Relaxed structures from a DFT study of Ni(tmeda)(C2H4)Cl adsorbed on Al-terminated NiAl(100)

They can include metastable forms and reference structures, such as a clean host or a free molecule. Learned potentials proposed many of the starting structures, and made any amorphous part.

A slab (Al72C8ClH20N2Ni55), relaxed in rev-vdW-DF2 with the first 72 atoms held:
158
Lattice="12.2214 0 0 0 12.2214 0 0 0 27.5" pbc="T T F"
Al 2.037 0 6
Al 6.111 0 6
Al 10.184 0 6
Al 0 2.037 6
Al 4.074 2.037 6
Al 8.148 2.037 6
Al 2.037 4.074 6
Al 6.111 4.074 6
Al 10.184 4.074 6
Al 0 6.111 6
Al 4.074 6.111 6
Al 8.148 6.111 6
Al 2.037 8.148 6
Al 6.111 8.148 6
Al 10.184 8.148 6
Al 0 10.184 6
Al 4.074 10.184 6
Al 8.148 10.184 6
Ni 0 0 7.44
Ni 4.074 0 7.44
Ni 8.148 0 7.44
Ni 2.037 2.037 7.44
Ni 6.111 2.037 7.44
Ni 10.184 2.037 7.44
Ni 0 4.074 7.44
Ni 4.074 4.074 7.44
Ni 8.148 4.074 7.44
Ni 2.037 6.111 7.44
Ni 6.111 6.111 7.44
Ni 10.184 6.111 7.44
Ni 0 8.148 7.44
Ni 4.074 8.148 7.44
Ni 8.148 8.148 7.44
Ni 2.037 10.184 7.44
Ni 6.111 10.184 7.44
Ni 10.184 10.184 7.44
Al 2.037 0 8.881
Al 6.111 0 8.881
Al 10.184 0 8.881
Al 0 2.037 8.881
Al 4.074 2.037 8.881
Al 8.148 2.037 8.881
Al 2.037 4.074 8.881
Al 6.111 4.074 8.881
Al 10.184 4.074 8.881
Al 0 6.111 8.881
Al 4.074 6.111 8.881
Al 8.148 6.111 8.881
Al 2.037 8.148 8.881
Al 6.111 8.148 8.881
Al 10.184 8.148 8.881
Al 0 10.184 8.881
Al 4.074 10.184 8.881
Al 8.148 10.184 8.881
Ni 0 0 10.321
Ni 4.074 0 10.321
Ni 8.148 0 10.321
Ni 2.037 2.037 10.321
Ni 6.111 2.037 10.321
Ni 10.184 2.037 10.321
Ni 0 4.074 10.321
Ni 4.074 4.074 10.321
Ni 8.148 4.074 10.321
Ni 2.037 6.111 10.321
Ni 6.111 6.111 10.321
Ni 10.184 6.111 10.321
Ni 0 8.148 10.321
Ni 4.074 8.148 10.321
Ni 8.148 8.148 10.321
Ni 2.037 10.184 10.321
Ni 6.111 10.184 10.321
Ni 10.184 10.184 10.321
Al 4.055 2.024 11.745
Al 6.123 4.093 11.749
Al 2.073 0.003 11.786
Al 10.208 0.001 11.758
Al 8.165 2.039 11.783
Al 12.209 2.047 11.788
Al 2.026 4.077 11.762
Al 10.172 4.052 11.791
Al 4.07 6.113 11.764
Al 8.132 6.105 11.804
Al 12.21 6.11 11.752
Al 10.171 8.142 11.768
Al 2.026 8.166 11.752
Al 6.108 8.155 11.792
Al 0.005 10.186 11.778
Al 4.088 10.194 11.799
Al 8.153 10.165 11.781
Al 6.114 12.209 11.776
Ni 6.098 2.049 13.123
Ni 0.073 0.011 13.188
Ni 0.012 4.098 13.247
Ni 4.069 4.056 13.19
Ni 1.992 6.142 13.182
Ni 10.19 6.084 13.173
Ni 0.001 8.146 13.219
Ni 4.015 8.132 13.202
Ni 8.179 12.197 13.179
Ni 2.019 2.075 13.286
Ni 6.083 6.118 13.292
Ni 8.123 8.17 13.325
Ni 10.18 10.139 13.271
Ni 2.057 10.179 13.282
Ni 6.162 10.234 13.301
Ni 4.139 12.218 13.341
Ni 10.132 2.041 13.356
Ni 8.141 4.016 13.379
Al 4.082 2.054 14.547
Al 6.071 4.065 14.55
Al 10.264 12.19 14.525
Al 2.051 0.006 14.642
Al 12.219 2.039 14.642
Al 2.049 4.136 14.621
Al 4.008 6.101 14.614
Al 8.161 6.119 14.644
Al 12.204 6.123 14.634
Al 2.019 8.138 14.631
Al 10.207 8.088 14.603
Al 6.039 8.151 14.62
Al 12.22 10.19 14.628
Al 6.178 0.052 14.728
Al 8.079 1.935 14.722
Al 10.21 4.109 14.657
Al 4.112 10.151 14.661
Al 8.173 10.198 14.713
H 9.264 0.223 16.568
Cl 5.265 2.893 16.555
C 8.147 10.585 16.677
Ni 6.936 1.187 16.771
C 8.309 12.056 17.023
H 8.982 10.005 17.123
H 7.219 10.165 17.097
H 7.87 4.413 17.449
H 9.779 2.961 17.522
H 4.008 11.913 17.655
H 3.829 1.418 18.065
H 8.459 12.193 18.113
C 4.208 0.454 18.423
C 7.562 3.993 18.418
H 9.756 1.47 18.499
C 9.41 2.509 18.455
N 7.939 2.571 18.479
H 6.479 4.123 18.522
H 5.776 10.65 18.538
N 5.66 0.524 18.676
H 8.066 4.563 19.225
C 6.058 11.445 19.238
H 3.659 0.181 19.347
H 5.368 2.493 19.329
H 9.844 3.067 19.309
H 7.14 11.39 19.401
C 5.945 1.609 19.638
C 7.425 1.956 19.72
H 8.013 1.047 19.917
H 5.54 11.267 20.203
H 5.584 1.326 20.65
H 7.593 2.634 20.583

A slab (Al72C8ClH20N2Ni55), relaxed in rev-vdW-DF2 with the first 72 atoms held:
158
Lattice="12.2214 0 0 0 12.2214 0 0 0 27.5" pbc="T T F"
Al 2.037 0 6
Al 6.111 0 6
Al 10.184 0 6
Al 0 2.037 6
Al 4.074 2.037 6
Al 8.148 2.037 6
Al 2.037 4.074 6
Al 6.111 4.074 6
Al 10.184 4.074 6
Al 0 6.111 6
Al 4.074 6.111 6
Al 8.148 6.111 6
Al 2.037 8.148 6
Al 6.111 8.148 6
Al 10.184 8.148 6
Al 0 10.184 6
Al 4.074 10.184 6
Al 8.148 10.184 6
Ni 0 0 7.44
Ni 4.074 0 7.44
Ni 8.148 0 7.44
Ni 2.037 2.037 7.44
Ni 6.111 2.037 7.44
Ni 10.184 2.037 7.44
Ni 0 4.074 7.44
Ni 4.074 4.074 7.44
Ni 8.148 4.074 7.44
Ni 2.037 6.111 7.44
Ni 6.111 6.111 7.44
Ni 10.184 6.111 7.44
Ni 0 8.148 7.44
Ni 4.074 8.148 7.44
Ni 8.148 8.148 7.44
Ni 2.037 10.184 7.44
Ni 6.111 10.184 7.44
Ni 10.184 10.184 7.44
Al 2.037 0 8.881
Al 6.111 0 8.881
Al 10.184 0 8.881
Al 0 2.037 8.881
Al 4.074 2.037 8.881
Al 8.148 2.037 8.881
Al 2.037 4.074 8.881
Al 6.111 4.074 8.881
Al 10.184 4.074 8.881
Al 0 6.111 8.881
Al 4.074 6.111 8.881
Al 8.148 6.111 8.881
Al 2.037 8.148 8.881
Al 6.111 8.148 8.881
Al 10.184 8.148 8.881
Al 0 10.184 8.881
Al 4.074 10.184 8.881
Al 8.148 10.184 8.881
Ni 0 0 10.321
Ni 4.074 0 10.321
Ni 8.148 0 10.321
Ni 2.037 2.037 10.321
Ni 6.111 2.037 10.321
Ni 10.184 2.037 10.321
Ni 0 4.074 10.321
Ni 4.074 4.074 10.321
Ni 8.148 4.074 10.321
Ni 2.037 6.111 10.321
Ni 6.111 6.111 10.321
Ni 10.184 6.111 10.321
Ni 0 8.148 10.321
Ni 4.074 8.148 10.321
Ni 8.148 8.148 10.321
Ni 2.037 10.184 10.321
Ni 6.111 10.184 10.321
Ni 10.184 10.184 10.321
Al 6.092 8.135 11.745
Al 8.16 10.204 11.748
Al 2.025 0 11.752
Al 6.107 0.003 11.764
Al 8.145 2.045 11.793
Al 12.208 2.031 11.768
Al 4.063 2.055 11.752
Al 2.042 4.075 11.777
Al 6.125 4.083 11.799
Al 10.19 4.054 11.781
Al 0.024 6.111 11.758
Al 4.11 6.114 11.786
Al 8.15 6.099 11.776
Al 10.202 8.15 11.782
Al 2.025 8.158 11.788
Al 4.062 10.188 11.762
Al 12.209 10.163 11.79
Al 10.168 12.216 11.804
Ni 8.135 8.161 13.123
Ni 4.029 0.032 13.182
Ni 2.038 2.036 13.219
Ni 6.052 2.021 13.202
Ni 2.111 6.122 13.187
Ni 10.217 6.086 13.178
Ni 2.048 10.209 13.248
Ni 6.106 10.167 13.19
Ni 0.005 12.195 13.172
Ni 8.12 0.006 13.292
Ni 10.161 2.06 13.325
Ni 12.218 4.028 13.271
Ni 4.095 4.069 13.282
Ni 8.199 4.124 13.302
Ni 6.176 6.107 13.342
Ni 4.056 8.186 13.286
Ni 12.169 8.151 13.355
Ni 10.177 10.127 13.376
Al 0.08 6.08 14.525
Al 6.118 8.164 14.547
Al 2.019 0.013 14.634
Al 10.199 0.009 14.644
Al 0.023 1.977 14.602
Al 4.056 2.028 14.631
Al 8.076 2.04 14.621
Al 2.035 4.08 14.628
Al 4.088 6.117 14.642
Al 2.035 8.15 14.641
Al 4.085 10.247 14.621
Al 8.107 10.175 14.55
Al 6.045 12.211 14.614
Al 6.15 4.041 14.661
Al 10.21 4.088 14.713
Al 8.215 6.163 14.728
Al 10.117 8.046 14.721
Al 0.024 10.22 14.656
H 11.306 6.336 16.568
Cl 7.3 8.999 16.557
C 10.189 4.477 16.678
Ni 8.977 7.298 16.77
C 10.351 5.947 17.024
H 11.026 3.897 17.122
H 9.263 4.057 17.1
H 11.81 9.085 17.522
H 9.893 10.525 17.451
H 6.048 5.792 17.66
H 10.501 6.083 18.114
H 5.87 7.52 18.064
C 6.248 6.556 18.425
C 9.589 10.102 18.421
H 7.815 4.532 18.543
H 11.796 7.589 18.492
C 11.444 8.627 18.453
N 9.973 8.681 18.479
H 8.507 10.227 18.529
N 7.699 6.628 18.678
C 8.099 5.328 19.241
H 10.094 10.672 19.227
H 5.698 6.286 19.35
H 7.406 8.596 19.332
H 11.876 9.184 19.31
H 9.182 5.274 19.4
C 7.984 7.713 19.64
C 9.463 8.063 19.72
H 10.055 7.156 19.915
H 7.585 5.151 20.208
H 9.631 8.741 20.584
H 7.624 7.43 20.652

A slab (Al72C8ClH20N2Ni55), relaxed in rev-vdW-DF2 with the first 72 atoms held:
158
Lattice="12.2214 0 0 0 12.2214 0 0 0 27.5" pbc="T T F"
Al 2.037 0 6
Al 6.111 0 6
Al 10.184 0 6
Al 0 2.037 6
Al 4.074 2.037 6
Al 8.148 2.037 6
Al 2.037 4.074 6
Al 6.111 4.074 6
Al 10.184 4.074 6
Al 0 6.111 6
Al 4.074 6.111 6
Al 8.148 6.111 6
Al 2.037 8.148 6
Al 6.111 8.148 6
Al 10.184 8.148 6
Al 0 10.184 6
Al 4.074 10.184 6
Al 8.148 10.184 6
Ni 0 0 7.44
Ni 4.074 0 7.44
Ni 8.148 0 7.44
Ni 2.037 2.037 7.44
Ni 6.111 2.037 7.44
Ni 10.184 2.037 7.44
Ni 0 4.074 7.44
Ni 4.074 4.074 7.44
Ni 8.148 4.074 7.44
Ni 2.037 6.111 7.44
Ni 6.111 6.111 7.44
Ni 10.184 6.111 7.44
Ni 0 8.148 7.44
Ni 4.074 8.148 7.44
Ni 8.148 8.148 7.44
Ni 2.037 10.184 7.44
Ni 6.111 10.184 7.44
Ni 10.184 10.184 7.44
Al 2.037 0 8.881
Al 6.111 0 8.881
Al 10.184 0 8.881
Al 0 2.037 8.881
Al 4.074 2.037 8.881
Al 8.148 2.037 8.881
Al 2.037 4.074 8.881
Al 6.111 4.074 8.881
Al 10.184 4.074 8.881
Al 0 6.111 8.881
Al 4.074 6.111 8.881
Al 8.148 6.111 8.881
Al 2.037 8.148 8.881
Al 6.111 8.148 8.881
Al 10.184 8.148 8.881
Al 0 10.184 8.881
Al 4.074 10.184 8.881
Al 8.148 10.184 8.881
Ni 0 0 10.321
Ni 4.074 0 10.321
Ni 8.148 0 10.321
Ni 2.037 2.037 10.321
Ni 6.111 2.037 10.321
Ni 10.184 2.037 10.321
Ni 0 4.074 10.321
Ni 4.074 4.074 10.321
Ni 8.148 4.074 10.321
Ni 2.037 6.111 10.321
Ni 6.111 6.111 10.321
Ni 10.184 6.111 10.321
Ni 0 8.148 10.321
Ni 4.074 8.148 10.321
Ni 8.148 8.148 10.321
Ni 2.037 10.184 10.321
Ni 6.111 10.184 10.321
Ni 10.184 10.184 10.321
Al 10.162 8.148 11.749
Al 12.216 10.196 11.748
Al 2.042 0.02 11.781
Al 0.013 2.044 11.789
Al 4.079 2.044 11.801
Al 8.153 2.04 11.762
Al 2.044 4.058 11.785
Al 6.114 4.081 11.815
Al 10.198 4.07 11.777
Al 0.006 6.111 11.751
Al 4.09 6.116 11.792
Al 8.119 6.104 11.791
Al 2.037 8.143 11.765
Al 6.101 8.13 11.791
Al 4.067 10.168 11.778
Al 8.138 10.182 11.767
Al 6.111 12.219 11.772
Al 10.185 12.22 11.752
Ni 6.167 2.005 13.248
Ni 2.06 6.085 13.217
Ni 10.18 6.134 13.195
Ni 8.144 8.161 13.248
Ni 12.173 8.189 13.169
Ni 2.009 10.182 13.215
Ni 6.103 10.19 13.208
Ni 10.171 10.166 13.209
Ni 0.007 12.211 13.203
Ni 4.068 12.203 13.234
Ni 8.171 12.219 13.241
Ni 10.153 2.009 13.251
Ni 0.056 4.098 13.255
Ni 4.044 4.119 13.251
Ni 8.19 4.056 13.289
Ni 4.043 8.118 13.297
Ni 2.066 2.056 13.382
Ni 6.063 6.092 13.387
Al -0.001 6.174 14.543
Al 8.17 2.027 14.65
Al 12.176 2.021 14.615
Al 4.139 2.055 14.637
Al 10.252 4.101 14.607
Al 8.166 6.102 14.619
Al 1.968 8.143 14.583
Al 6.11 8.191 14.626
Al 10.173 8.15 14.628
Al 4.047 10.168 14.634
Al 8.136 10.199 14.634
Al 12.207 10.184 14.619
Al 2.03 12.195 14.641
Al 6.1 12.185 14.639
Al 10.214 12.173 14.576
Al 6.112 4.027 14.685
Al 2.012 4.076 14.762
Al 4.029 6.136 14.796
Ni 6.049 1.969 16.045
C 2.207 4.79 16.641
C 3.541 5.555 16.682
H 1.368 5.499 16.778
Cl 8.441 1.642 16.85
H 4.358 4.852 16.928
H 3.351 1.255 17.38
H 2.09 4.045 17.448
H 3.559 6.362 17.436
H 4.965 11.796 17.492
H 7.524 6.438 17.611
H 5.779 6.135 17.811
H 3.689 2.927 17.89
N 5.349 1.603 17.987
C 3.898 1.875 18.104
H 6.608 12.115 18.125
C 5.545 0.148 18.227
H 9.118 4.796 18.152
C 6.768 5.947 18.245
N 7.045 4.515 18.311
H 5.047 4.207 18.818
C 8.394 4.334 18.84
H 8.654 3.274 18.925
H 3.541 1.628 19.124
H 7.105 1.95 19.088
C 6.069 2.311 19.097
C 6.037 3.838 19.126
H 5.199 12.105 19.245
H 6.81 6.423 19.253
H 8.503 4.812 19.841
H 5.61 1.952 20.04
H 6.152 4.136 20.197

A slab (Al72C8ClH20N2Ni55), relaxed in rev-vdW-DF2 with the first 72 atoms held:
158
Lattice="12.2214 0 0 0 12.2214 0 0 0 27.5" pbc="T T F"
Al 2.037 0 6
Al 6.111 0 6
Al 10.184 0 6
Al 0 2.037 6
Al 4.074 2.037 6
Al 8.148 2.037 6
Al 2.037 4.074 6
Al 6.111 4.074 6
Al 10.184 4.074 6
Al 0 6.111 6
Al 4.074 6.111 6
Al 8.148 6.111 6
Al 2.037 8.148 6
Al 6.111 8.148 6
Al 10.184 8.148 6
Al 0 10.184 6
Al 4.074 10.184 6
Al 8.148 10.184 6
Ni 0 0 7.44
Ni 4.074 0 7.44
Ni 8.148 0 7.44
Ni 2.037 2.037 7.44
Ni 6.111 2.037 7.44
Ni 10.184 2.037 7.44
Ni 0 4.074 7.44
Ni 4.074 4.074 7.44
Ni 8.148 4.074 7.44
Ni 2.037 6.111 7.44
Ni 6.111 6.111 7.44
Ni 10.184 6.111 7.44
Ni 0 8.148 7.44
Ni 4.074 8.148 7.44
Ni 8.148 8.148 7.44
Ni 2.037 10.184 7.44
Ni 6.111 10.184 7.44
Ni 10.184 10.184 7.44
Al 2.037 0 8.881
Al 6.111 0 8.881
Al 10.184 0 8.881
Al 0 2.037 8.881
Al 4.074 2.037 8.881
Al 8.148 2.037 8.881
Al 2.037 4.074 8.881
Al 6.111 4.074 8.881
Al 10.184 4.074 8.881
Al 0 6.111 8.881
Al 4.074 6.111 8.881
Al 8.148 6.111 8.881
Al 2.037 8.148 8.881
Al 6.111 8.148 8.881
Al 10.184 8.148 8.881
Al 0 10.184 8.881
Al 4.074 10.184 8.881
Al 8.148 10.184 8.881
Ni 0 0 10.321
Ni 4.074 0 10.321
Ni 8.148 0 10.321
Ni 2.037 2.037 10.321
Ni 6.111 2.037 10.321
Ni 10.184 2.037 10.321
Ni 0 4.074 10.321
Ni 4.074 4.074 10.321
Ni 8.148 4.074 10.321
Ni 2.037 6.111 10.321
Ni 6.111 6.111 10.321
Ni 10.184 6.111 10.321
Ni 0 8.148 10.321
Ni 4.074 8.148 10.321
Ni 8.148 8.148 10.321
Ni 2.037 10.184 10.321
Ni 6.111 10.184 10.321
Ni 10.184 10.184 10.321
Al 10.215 8.151 11.747
Al 2.04 0.003 11.773
Al 6.108 0.003 11.814
Al 10.18 0.022 11.775
Al 4.066 1.998 11.79
Al 8.122 2.049 11.811
Al 12.206 2.027 11.789
Al 2.002 4.064 11.752
Al 6.117 4.063 11.774
Al 10.145 4.073 11.775
Al 0.016 6.121 11.779
Al 4.071 6.117 11.752
Al 8.166 6.102 11.768
Al 2.061 8.129 11.784
Al 6.113 8.177 11.783
Al 0.011 10.179 11.751
Al 4.099 10.177 11.801
Al 8.143 10.213 11.776
Ni 4.026 4.028 13.095
Ni 6.134 6.125 13.142
Ni 12.159 4.075 13.158
Ni 10.193 6.165 13.241
Ni 8.214 8.168 13.158
Ni 2.034 10.167 13.154
Ni 10.235 10.18 13.178
Ni 0.009 12.2 13.22
Ni 4.037 0.013 13.301
Ni 8.178 0.038 13.285
Ni 10.094 2.062 13.343
Ni 2.091 6.126 13.326
Ni 0.025 8.158 13.265
Ni 2.038 1.98 13.352
Ni 6.052 2.098 13.352
Ni 8.106 4.083 13.36
Ni 4.117 8.078 13.363
Ni 6.13 10.175 13.354
Al 1.947 4.064 14.529
Al 6.105 0.002 14.62
Al 12.174 2.041 14.625
Al 10.193 4.141 14.609
Al 4.163 5.964 14.575
Al 0.005 6.098 14.623
Al 8.142 6.167 14.633
Al 2.05 8.18 14.649
Al 10.201 8.184 14.627
Al 0.029 10.186 14.641
Al 4.038 10.162 14.632
Al 8.228 10.181 14.607
Al 10.212 12.184 14.613
Al 6.036 4.145 14.655
Al 6.211 8.102 14.652
Al 2.011 12.144 14.66
Al 8.081 2.029 14.768
Al 4.022 2.139 14.797
Ni 5.947 1.764 16.14
C 4.884 4.71 16.347
C 4.388 3.276 16.631
H 4.085 5.459 16.607
Cl 8.402 2.416 16.972
H 5.697 5.003 17.037
H 6.237 10.97 16.998
H 3.386 3.228 17.097
H 4.081 11.774 17.256
H 5.063 2.921 17.449
H 7.65 11.848 17.66
C 6.605 11.566 17.844
N 5.777 0.566 18
C 4.367 0.145 18.136
H 3.701 1.016 18.185
H 6.548 10.939 18.757
H 4.227 11.75 19.046
H 7.315 1.407 19.158
C 6.251 1.176 19.29
H 3.995 4.485 19.325
N 5.943 3.69 19.39
H 5.305 5.692 19.409
H 7.567 5.014 19.454
H 8.015 3.308 19.573
H 4.427 2.291 19.675
C 4.974 4.709 19.774
C 5.507 2.38 19.868
C 7.268 4.048 19.883
H 6.186 0.369 20.047
H 4.848 4.776 20.878
H 5.62 2.321 20.978
H 7.288 4.131 20.994

A slab (Al72C8ClH20N2Ni55), relaxed in rev-vdW-DF2 with the first 72 atoms held:
158
Lattice="12.2214 0 0 0 12.2214 0 0 0 27.5" pbc="T T F"
Al 2.037 0 6
Al 6.111 0 6
Al 10.184 0 6
Al 0 2.037 6
Al 4.074 2.037 6
Al 8.148 2.037 6
Al 2.037 4.074 6
Al 6.111 4.074 6
Al 10.184 4.074 6
Al 0 6.111 6
Al 4.074 6.111 6
Al 8.148 6.111 6
Al 2.037 8.148 6
Al 6.111 8.148 6
Al 10.184 8.148 6
Al 0 10.184 6
Al 4.074 10.184 6
Al 8.148 10.184 6
Ni 0 0 7.44
Ni 4.074 0 7.44
Ni 8.148 0 7.44
Ni 2.037 2.037 7.44
Ni 6.111 2.037 7.44
Ni 10.184 2.037 7.44
Ni 0 4.074 7.44
Ni 4.074 4.074 7.44
Ni 8.148 4.074 7.44
Ni 2.037 6.111 7.44
Ni 6.111 6.111 7.44
Ni 10.184 6.111 7.44
Ni 0 8.148 7.44
Ni 4.074 8.148 7.44
Ni 8.148 8.148 7.44
Ni 2.037 10.184 7.44
Ni 6.111 10.184 7.44
Ni 10.184 10.184 7.44
Al 2.037 0 8.881
Al 6.111 0 8.881
Al 10.184 0 8.881
Al 0 2.037 8.881
Al 4.074 2.037 8.881
Al 8.148 2.037 8.881
Al 2.037 4.074 8.881
Al 6.111 4.074 8.881
Al 10.184 4.074 8.881
Al 0 6.111 8.881
Al 4.074 6.111 8.881
Al 8.148 6.111 8.881
Al 2.037 8.148 8.881
Al 6.111 8.148 8.881
Al 10.184 8.148 8.881
Al 0 10.184 8.881
Al 4.074 10.184 8.881
Al 8.148 10.184 8.881
Ni 0 0 10.321
Ni 4.074 0 10.321
Ni 8.148 0 10.321
Ni 2.037 2.037 10.321
Ni 6.111 2.037 10.321
Ni 10.184 2.037 10.321
Ni 0 4.074 10.321
Ni 4.074 4.074 10.321
Ni 8.148 4.074 10.321
Ni 2.037 6.111 10.321
Ni 6.111 6.111 10.321
Ni 10.184 6.111 10.321
Ni 0 8.148 10.321
Ni 4.074 8.148 10.321
Ni 8.148 8.148 10.321
Ni 2.037 10.184 10.321
Ni 6.111 10.184 10.321
Ni 10.184 10.184 10.321
Al 6.131 0.01 11.796
Al 10.169 0.001 11.781
Al 4.082 2.033 11.78
Al 8.13 2.032 11.797
Al 12.215 2.043 11.767
Al 2.034 4.077 11.788
Al 6.089 4.066 11.774
Al 10.171 4.077 11.766
Al -0.001 6.108 11.773
Al 4.063 6.102 11.781
Al 8.144 6.128 11.752
Al 2.047 8.13 11.779
Al 6.111 8.146 11.757
Al 10.19 8.169 11.78
Al 0.007 10.171 11.769
Al 4.089 10.182 11.771
Al 8.169 10.201 11.784
Al 2.046 12.202 11.774
Ni 12.186 0.004 13.175
Ni 2.042 2.01 13.187
Ni 8.116 4.123 13.165
Ni 12.174 4.075 13.228
Ni 6.103 6.137 13.207
Ni 0.006 8.121 13.237
Ni 8.153 8.149 13.227
Ni 2.098 10.148 13.229
Ni 6.138 10.155 13.184
Ni 4.083 0.01 13.293
Ni 6.05 2.039 13.347
Ni 10.194 2.018 13.264
Ni 4.062 4.056 13.287
Ni 2.041 6.086 13.282
Ni 10.154 6.147 13.25
Ni 4.097 8.129 13.277
Ni 10.207 10.236 13.317
Ni 8.227 0.018 13.352
Al 8.136 2.114 14.625
Al 12.19 2.051 14.645
Al 6.119 4.123 14.621
Al 10.123 4.087 14.597
Al 4.083 6.082 14.643
Al 8.123 6.122 14.622
Al 12.196 6.086 14.616
Al 2.044 8.128 14.635
Al 6.132 8.153 14.634
Al 10.195 8.18 14.632
Al 0.064 10.175 14.568
Al 4.12 10.189 14.628
Al 8.144 10.163 14.631
Al 1.981 12.192 14.618
Al 6.149 12.169 14.612
Al 4.027 2.032 14.705
Al 1.988 4.031 14.655
Al 10.242 0.023 14.8
Ni 1.853 1.953 15.995
C 11.007 0.438 16.658
C 11.973 1.647 16.694
H 11.428 2.574 16.95
Cl 3.942 1.846 16.98
H 11.542 11.747 16.978
H 10.18 0.591 17.376
H 0.512 1.523 17.505
H 0.667 5.384 17.456
H 3.005 5.056 17.766
H 11.706 4.386 18.343
C 0.457 4.894 18.421
N 1.507 3.931 18.721
C 2.8 4.606 18.75
H 1.881 11.082 18.812
H 3.256 12.206 18.93
H 3.608 3.896 18.963
H 0.375 5.692 19.195
C 2.32 11.893 19.412
N 1.392 0.794 19.472
H 2.825 5.414 19.518
H 11.954 11.734 19.499
H 3.017 2.042 19.838
H 11.602 1.168 20.021
H 0.144 3.06 20.034
C 1.228 3.246 19.988
C 0.131 0.366 20.064
C 1.979 1.929 20.185
H 2.559 11.486 20.421
H 1.461 3.919 20.846
H 0.252 0.058 21.128
H 2.032 1.716 21.28
